First-principles data

Within DFT (r2SCAN), Ta2Re4Mo (space group C2/m) is found to have an average distance from the Mo site to its 8 nearest neighbors of 2.727 angstrom.